Computed values

- SF6 on freestanding 1L-WS2, coverage 0.72 per nm², intact: r2SCAN+rVV10 smallest interatomic distance between non-bonded adsorbate F and surface S atoms 3.38 angstrom, largest S-F bond length change upon adsorption -0.001 angstrom